Calculated properties

Q: What does r2SCAN+U give for CaCrF₄ [I4/mcm]?
A: The magnetization M is 0.67 μ_B/atom.

Task: estimate the DFT (r2SCAN) result for Li₇AlO₂(PO₄)₂ [P2₁].
Answer: magnetization M 0.00 μ_B/atom

Q: What does scattering in proportion to the density of states in r2SCAN with spin-orbit coupling give for LiZrRhPb [F-43m] (temperature: 300, doping: 20)?
A: The Seebeck coefficient at room temperature and an electron concentration of 10²⁰ cm⁻³ with a scattering rate proportional to the density of states is -288 μV/K and the thermoelectric power for 10²⁰ holes/cm³ at room temperature in the DOS scattering model is 206 μV/K.

Task: estimate the r2SCAN+U result for Ag₂Mn₃O₈ [R3m].
Answer: mean atomic volume 12.0 Å³/atom